Computed values

Within DFT (r2SCAN), Ni6PtFe (Fm-3m) is found to have an electronic DOS in a window of about ±0.4 eV centered on the Fermi energy of 0.819 states/eV per atom, a spin polarization ratio near the Fermi energy of -62.01 % and a largest atomic spin magnetic moment of 3.272 μB. An As-on-S substitution (site 2 of 2) in ordered CdS0.75Se0.25 (R-3m) (on 1 of 12 sublattice sites) was studied in DFT (PBE), where its electronic DOS in a window of about ±0.4 eV centered on the Fermi energy equals 0.196 states/eV per atom. A B-on-C substitution (next to 1 Nb, 4 Ta and 1 Ti) in NbTa2TiC4 (Cmmm) (doped with 25% boron) was studied in DFT (PBEsol), where its electronic DOS in a window of about ±0.4 eV centered on the Fermi energy equals 0.318 states/eV per atom. GeCSi6 (Pm) was studied in revPBE, where its electronic DOS in a window of about ±0.4 eV centered on the Fermi energy equals 0.093 states/eV per atom.